DFT results

HSE06 gives F_O in a-InGaZnO₄ (oxygen site, original nearest neighbors: Zn 1.91 Å, In 2.09 Å, In 2.18 Å, In 2.27 Å) (remark: a learned potential made the glass; not checked against measurements; one site in one model) a Fermi level, counted upwards from the conduction band minimum, at which the ion takes two electrons and parts into a neutral O vacancy and a distant ion (charge +1) of 0.22 eV.